Calculated properties

rev-vdW-DF2 run on c-C(CH2CH3)CH2CH2CHCH/Rh(211) finished: minimum bond length from adsorbed-species hydrogen to surface rhodium = 1.96 angstrom, minimum bond length from adsorbed-species carbon to surface rhodium = 2.10 angstrom, longest intra-adsorbate C-C bond length = 1.55 angstrom